Computed values

formula & space group & system & method & result \\
\hline
Mo$_2$Ba$_4$S$_5$O$_3$ & No. 12 & - & PBEsol+DMFT & largest paramagnetic-state d-shell local moment at long times 1.242 μB; largest unscreened (instantaneous) d-shell local moment 2.066 μB; QP mass enhancement 2.354 \\
Cu$_3$Pt & No. 221 & Pt-site vanadium, 1 out of 8 & PBEsol+DMFT & largest paramagnetic-state d-shell local moment at long times 2.779 μB; largest unscreened (instantaneous) d-shell local moment 3.094 μB \\
GaFeRuHf & No. 216 & neutral Hf on the Ru site (Hf$_{Ru}$), supercell size: 32 atoms & PBEsol+DMFT & largest paramagnetic-state d-shell local moment at long times 0.769 μB; largest unscreened (instantaneous) d-shell local moment 1.874 μB \\
Pt$_2$MoSiGe$_2$ & No. 26 & (010) surface plane, 9.3 Å slab & PBEsol+DMFT & largest paramagnetic-state d-shell local moment at long times 0.388 μB; largest unscreened (instantaneous) d-shell local moment 1.813 μB; QP mass enhancement 1.216 \\